formula & case & theory & remark & result \\
\hline
clean (110) facet of W & reaction W(CO)6 → W(CO)5* + CO*, 1.13 nm² surface unit cell & optB88-vdW//r2SCAN+rVV10 & r2SCAN+rVV10 missed its lab check on barriers; a lower path may exist; other bonds change too & ΔE‡ relative to the separated reactants -4.24 eV \\
amorphous SiO2 surface with an OH density of 4.1 nm⁻² & reaction O-H* + Mo(C6H6)2 → O-Mo(C6H6)(C6H6·H)*, 1.45 nm² surface unit cell & optB88-vdW//r2SCAN+rVV10 & r2SCAN+rVV10 missed its lab check on barriers; a lower path may exist; a structure isn't fully relaxed; one patch of a glass that a learned potential made; the slab has a lower form & ΔE‡ relative to the separated reactants -0.42 eV \\
amorphous Si3N4 with 4.3 NH2 and 4.3 NH per nm² & reaction N-H* + MoO2Cl2 → N-MoO2Cl* + HCl at a full inhibitor layer of pivalic acid (bound by tBuCOOH + NH2* → C5H9O2* + NH3; 3.4 per nm²), 1.16 nm² cell & rev-vdW-DF2//r2SCAN+rVV10 & not checked against measurements; from a constrained structure, not a true saddle; its edge-sharing tetrahedra may be unusually reactive; one patch of a glass that a learned potential made; the slab has a lower form & ΔE‡ relative to the separated reactants 3.22 eV; Ea from the adsorbed state 3.50 eV \\
clean (0001) facet of Ru & reaction RuO4 → RuO3* + O* at a full inhibitor layer of butylamine (bound by BuNH2 → C4H10N* + ½ H2; 2.5 per nm²), 1.57 nm² surface unit cell & r2SCAN+rVV10 & not checked against measurements; from a constrained structure, not a true saddle & ΔE‡ relative to the separated reactants -4.89 eV; Ea from the adsorbed state 0.42 eV; transition-state energy difference between the inhibited and uninhibited surfaces (inhibited − uninhibited, each at its best site) 0.37 eV \\
clean TiN(100) surface & reaction [C5HF6O2]* + MoO2Cl2 → Cl* + [C5HF6O2]MoO2Cl* at a full inhibitor layer of hexafluoroacetylacetone (enol) (bound by Hhfac → C5HO2F6* + ½ H2; 2.8 per nm²), 1.78 nm² surface unit cell & optB88-vdW//r2SCAN+rVV10 & not checked against measurements; its electronic state is in doubt & ΔE‡ relative to the separated reactants 2.04 eV; Ea from the adsorbed state 2.49 eV \\
amorphous HfO2 surface with an OH density of 6.7 nm⁻² & reaction [C5H7O2]* + Hf(MeCp)2Me(OMe) → Me* + [C5H7O2]Hf(MeCp)2(OMe)* (Hf(MeCp)2Me(OMe) = methoxo(methyl)bis(methylcyclopentadienyl)hafnium) at a full inhibitor layer of acetylacetone (enol) (bound by Hacac + OH* → C5H7O2* + H2O; 3.3 per nm²), less one molecule per cell,, 1.19 nm² surface unit cell & r2SCAN+rVV10 & not checked against measurements; one patch of a glass that a learned potential made & ΔE‡ relative to the separated reactants 1.54 eV; Ea from the adsorbed state 2.40 eV \\